formula, symmetry, system, method, remark, result, observed
Ba2CuS3, Immm, -, MACE-MPA-0 (machine-learned potential), -, Voigt–Reuss–Hill shear modulus 23.23 GPa; Hill-averaged Young's modulus 60.10 GPa; Poisson's ratio from the Hill-averaged bulk and shear moduli 0.293; isotropic aggregate V_P 4.274 km/s; transverse wave speed c_T in a polycrystalline solid 2.310 km/s; Debye characteristic temperature from elastic data 254.0 K, -
Y2Cl2I3Br, P1, -, r2SCAN+rVV10, -, m_h* (harmonic average over directions) 1.218 m_e, -
yttrium niobate, "P2/c, #13", "+2.4% uniaxial strain along [100], other dimensions held", HISS, without LO-TO splitting, ω_max(Γ) 830 cm⁻¹, "unstrained YNbO4 (M fergusonite (monoclinic), C2/c): highest zone-centre phonon = 815 cm⁻¹ (powder, Raman-active modes only, Raman spectroscopy)"
Tl3InF4, I4mm, -, HSE06, -, calculated VBM–CBM gap 2.5 eV, -